We ran r2SCAN meta-GGA on hexagonal CsKPdSi2 (space group P-6m2) and found that its energy of formation is -0.05 eV per atom.

We ran GGA-PBEsol on tetragonal CoNi2Sn (space group P4/mmm) (in the RhNi2Sn lattice) and found that its density of states within about 0.2 eV of the Fermi level is 1.171 states/eV per atom, its mean Fermi velocity is 1.494 10⁵ m/s, its spin polarisation near the Fermi level is -76.86 % and its largest spin moment on one atom is 0.931 μB.